crystal	case	method	result
coherent epitaxial Rh film on Al(111)	film thickness of 3 monolayers	r2SCAN+rVV10	work function 4.92 eV; shortest distance from the first layer to substrate Al 2.49 Å; magnitude of the top layer's Hirshfeld spin moment per atom 1.38 μB; top layer's d-band centre relative to the Fermi level -1.78 eV
gas-phase oxidative addition RhCp(CO) + CH4 → RhH(CH3)Cp(CO)	-	ωB97X-D3(BJ)	reaction entropy at 298 K and 1 bar -146.6 J/(mol K); zero-point contribution to the reaction enthalpy 6.6 kJ/mol